Computed values

formula, symmetry, system, method, lowest optical phonon at the zone centre (negative if imaginary) [cm⁻¹]
C₃₄H₂₆, P-1, at 1 gigapascals, rVV10, 64.32
NbGaBa₂O₆, Fm-3m, -, MACE-MPA-0+D3(BJ) (machine-learned potential), 127.0